vacancy-ordered double perovskite SnCs$_2$Br$_6$, ion: Br, by: vacancy, directions: 1 by r2SCAN (on a learned potential's structures, which DFT didn't relax again where its forces were small, with any size correction from that potential's own relaxations) → bromine vacancy migration energy 1.11 eV